Simulation summary

Formula; Symmetry; System; Method; Remark; Result
Cr4SnS8; F-43m, no. 216; up-up-down-down antiferromagnetic order; DFT-PBEsol; -; "maximum local spin moment 2.588 Bohr magnetons; energy relative to the ferromagnetically initialized state 15.82 meV per Cr atom; density of states within about 0.4 eV of the Fermi energy 0.377 states/eV per atom"
MnBAsO; Pmc21, no. 26; -; DFT (LDA); -; maximum local spin moment 3.843 Bohr magnetons
TlAgMnSnCl6; R3, no. 146; -; DFT (LDA); -; maximum local spin moment 4.170 Bohr magnetons
CoPt4; R-3m, no. 166; spin spiral, turn angle 120°; DFT (LDA); -; "maximum local spin moment 1.706 Bohr magnetons; relative energy vs. the run started with all spins parallel 249.1 meV per Co atom"
GdLiS2; R-3m, no. 166; -; DFT-PBEsol; -; maximum local spin moment 6.774 Bohr magnetons
RuIr2Co2; P-3m1; spins parallel; PBEsol+SOC; -; "maximum local spin moment 1.613 Bohr magnetons; highest atom-resolved orbital moment m_L in absolute value 0.086 Bohr magnetons"
NdSb2O4Cl; P4/mmm; -; DFT-HSE06; -; maximum local spin moment 2.827 Bohr magnetons
Ru6CoNi3; P4mm, no. 99; (001) in-plane biaxial strain of -2.4%; SOGGA; doubtful; maximum local spin moment 0.726 Bohr magnetons